{"formula": "freestanding (001)-oriented ZrO2 thin film 6 cation layers thick, cut from the ferroelectric orthorhombic Pca2_1 phase", "case": "polar axis c, 1×2 cell, with 2 × (OH⁻ added on the positive face and H⁺ added on the negative face), doped with 1 N for O and 1 F for O per 53 Å² cell, dopants in the outermost cation layer at the polarization's positive face", "xc": "PBEsol on r²SCAN+rVV10 geometries", "remark": "not checked against measurements; includes a lasting rearrangement of the host", "energy of solution of N from HF and NH3, releasing H2O [eV per N]": 0.197}
{"formula": "free-standing (001) slab of monoclinic (P21/c) Hf0.5Zr0.5O2 with 6 cation layers", "case": "Hf and Zr in alternate planes, 2×1 cell, bare, doped with 1 N for O and 1 F for O per 53 Å² cell, dopants in the outermost cation layer at the face with the lower vacuum level before doping", "xc": "PBEsol on r²SCAN+rVV10 geometries", "remark": "not checked against measurements", "energy of solution of N from HF and NH3, releasing H2O [eV per N]": 0.804, "vacuum-level offset relative to its undoped value (high-E_vac face minus low-E_vac face, labelled prior to doping) [eV]": 0.12}